DFT results

hexagonal Al1 Ca3 (space group No. 187); HSE06; electronic density of states near the Fermi level (within about 0.2 eV) 0.890 states/eV per atom; average Fermi velocity 3.202 10⁵ m/s; GH 8.29 GPa; isotropic Young's modulus in the Voigt–Reuss–Hill (VRH) scheme 21.92 GPa; elastic tensor component C11 28.89 GPa; elastic tensor component C12 18.51 GPa
orthorhombic Cu1 Rh3 Sc2 Si4 (space group No. 21); LAK (remark: doubtful: it includes the strain energy of another functional's geometry); E_f -0.85 eV atom⁻¹
Mg2Rh4AlSi (space group P4/mmm); AM05; electronic density of states near the Fermi level (within about 0.2 eV) 0.180 states/eV per atom
cubic Fe1 Mn2 Pb1 (space group No. 216); HSE03 (remark: not the ground state); magnetic moment 2.94 μB/atom
AuCu2In (space group I-4m2); optB88-vdW; E_f -0.03 eV atom⁻¹
hexagonal zinc telluride (space group No. 186), +1.2% biaxial strain in the (10-10) plane; PET-MAD-S 1.6 (machine-learned potential); energy relative to the unstrained structure 2.429 meV atom⁻¹; half-trace of the in-plane stress tensor (compression negative) 1.102 GPa
hexagonal Cu2 Sc1 (space group No. 191); PBEsol; computed E_gap 0.00 eV
trigonal Pt5 Se6 Te4 (space group No. 156), +1.5% uniaxial strain along [11-20]; r²SCAN+SOC; computed E_gap 0.00 eV
tetragonal Cs4 Cu1 K1 O2 S1 (space group No. 123); r2SCAN; E_f -1.16 eV atom⁻¹
orthorhombic distrontium cuprate (space group No. 71), +2.4% biaxial strain in the (001) plane; r2SCAN (remark: without LO-TO splitting); top zone-centre optical mode 512 cm-1
trigonal Mg2 Se1 Te1 (space group No. 156), at 3 GPa; r2SCAN; dilatation ΔV/V -6.025 %
InGa3P2Sb2 (space group P3m1), +1.5% biaxial strain in the (0001) plane; optB88-vdW; electronic density of states near the Fermi level (within about 0.2 eV) 0.051 states/eV per atom
tetragonal Hg2 Pb1 S4 Zn1 (space group No. 121); optB88-vdW (remark: without LO-TO splitting); top zone-centre optical mode 305 cm-1
Mo4ZnAlC2 (space group P-6m2); SOGGA11; E_f -0.24 eV atom⁻¹
rhombohedral N3 Ti4 (space group No. 166); r2SCAN; E_f -1.76 eV atom⁻¹
orthorhombic Cs2 K2 Li3 Na1 Te4 (space group No. 42); r2SCAN; V/N 34.8 Å³/atom
rhombohedral Bi1 Mn2 O6 Y1 (space group No. 146); HISS; V/N 11.9 Å³/atom
tetragonal Cs1 F3 Li2 (space group No. 139); PBEsol; wavenumber of the lowest-lying optical phonon at the Brillouin zone centre (negative if imaginary) 100.8 cm-1; average high-frequency dielectric constant 2.430; orientationally averaged refractive index in the long-wavelength limit 1.559; ne − no -0.001
FrAgF5 (space group C2/m); SOGGA11 (remark: doubtful: it relaxed to a cell whose proportions differ from the given one's by over 8%); E_f -1.48 eV atom⁻¹
orthorhombic barium zincate (space group No. 63); r2SCAN; max. Γ phonon freq. (computed cell) 656.4 cm-1
trigonal discandium carbide (space group No. 164), -1% biaxial strain in the (0001) plane; HSE06; V/N 17.6 Å³/atom
Sr2IrCoSi2 (space group P-4m2); HSE12s; computed E_gap 0.00 eV
orthorhombic Ge1 Si1 (space group No. 69); BEEF-vdW; V/N 23.3 Å³/atom
LuBiO3 (space group R-3); r2SCAN; V/N 14.9 Å³/atom